First-principles data

According to r2SCAN-L, Zr3AlC2 MAX phase in P63/mmc has a density of states within about 0.4 eV of the Fermi energy of 0.287 states/eV per atom.
At the PBEsol level, Mo substituting for Cr (Mo_Cr) in CrPd3Au2 in C2/m (1 in 6) (remark: not the ground state; doubtful) shows a density of states within about 0.4 eV of the Fermi energy of 0.791 states/eV per atom, a spin polarization around the Fermi energy of 31.57 %, a net magnetic moment of the simulation cell (spin only) of 15.23 μ_B and a maximum local spin moment of 2.907 μ_B.
At the PBEsol level, a neutral Al vacancy in HfAuAl in P63/mmc (36-atom cell) shows a density of states within about 0.4 eV of the Fermi energy of 0.564 states/eV per atom.
According to AM05, Ga substituting for Zn (site 2 of 4) in Mg3AuZn8 in R3m (12.5% Ga) has a density of states within about 0.4 eV of the Fermi energy of 0.253 states/eV per atom.
At the r2SCAN+rVV10 level, Au substituting for Cu (Au_Cu) (site 1 of 2) in La3Cu2BiO8 in P4mm (1 in 4) shows a density of states within about 0.4 eV of the Fermi energy of 0.106 states/eV per atom, a net magnetic moment of the simulation cell (spin only) of 0.394 μ_B and a maximum local spin moment of 0.138 μ_B.
According to r2SCAN, Y5Rh2Pt in Fmmm has a density of states within about 0.4 eV of the Fermi energy of 0.773 states/eV per atom.
At the OFR2 level, In2ScPd3 in P4/mmm shows a density of states within about 0.4 eV of the Fermi energy of 0.443 states/eV per atom.
According to HSE06, MnCr2TeO8 in Cmmm (remark: not the ground state) has a density of states within about 0.4 eV of the Fermi energy of 0.016 states/eV per atom and a maximum local spin moment of 2.838 μ_B.
At the r2SCAN+rVV10 level, Au substituting for Pd (Au_Pd) in Ba4Pd3 in I-43d (1 in 12) shows a density of states within about 0.4 eV of the Fermi energy of 0.565 states/eV per atom.
According to BEEF-vdW, LaPdBi2 in C2/m has a density of states within about 0.4 eV of the Fermi energy of 0.584 states/eV per atom.
According to PBEsol, Ni2CuAl4 in Cm has a density of states within about 0.4 eV of the Fermi energy of 0.420 states/eV per atom.
At the r2SCAN level, BaCuCrAs2 in I-4m2 shows a density of states within about 0.4 eV of the Fermi energy of 0.382 states/eV per atom, a spin polarization around the Fermi energy of 95.33 % and a maximum local spin moment of 3.217 μ_B.
At the r2SCAN+SOC level, ZrCoSi in Pnma shows a density of states within about 0.4 eV of the Fermi energy of 0.654 states/eV per atom.
According to HISS, Ir substituting for Pd (Ir_Pd) in TiPd2 in I4/mmm (1 in 18) has a density of states within about 0.4 eV of the Fermi energy of 0.430 states/eV per atom.
According to WC, Y2Ag2Ga3 in C2/m has a density of states within about 0.4 eV of the Fermi energy of 0.483 states/eV per atom.
At the MS0 level, Au substituting for Ag in TiMo5IrAg in Pmm2 (1 in 4) shows a density of states within about 0.4 eV of the Fermi energy of 0.932 states/eV per atom.